Simulation summary

r²SCAN predicts that ordered PbS0.5Se0.5 (P4/mmm) has a V/N of 27.9 Å^3/atom.